crystal	system	theory	remark	ΔE$_{seg}$,FS from substitutional bulk Rh, minimum-energy site on either fracture surface, negative if bound [eV]
fcc Rh Σ5 (001) twist grain boundary containing W	1 solute atom per 0.72 nm²	DFT-r2SCAN	not checked against measurements	-0.41